DFT results

| crystal | symmetry | method | ρλ figure of merit along the worst transport axis [×10⁻¹⁶ Ω m²] |
|---|---|---|---|
| LaIrGe | P6₃/mmc, #194 | r2SCAN | 16.6 |
| ZrPd₁₂Al₃ | P4/mmm, #123 | r2SCAN | 25.6 |
| SrPtZn | P4/nmm, #129 | r2SCAN | 72.7 |
| La6PtAg | I4/mmm | r2SCAN | 69.3 |
| BaMgZn₃ | P4₂/mmc, #131 | r2SCAN | 18.1 |
| Ta₅Nb₂W₅ | C2/m, #12 | r2SCAN | 9.27 |
| Sc₂Rh₃Ir₃ | Pmmm, #47 | r2SCAN | 8.84 |
| CaZn₁₀Al₂ | Fmmm, #69 | r2SCAN | 20.0 |